With r²SCAN, we obtain for InZrTe (P4/nmm) a formation enthalpy of -0.69 eV/atom.
With r²SCAN, we obtain for TiTaRe2 (Fm-3m) a formation enthalpy of -0.51 eV/atom.
Calculations on HoZrPt (P-62m) with r²SCAN yield a formation enthalpy of -0.94 eV/atom.
Calculations on HfNi2Si2 (I4/mmm) with GGA-PBEsol yield a formation enthalpy of -0.83 eV/atom.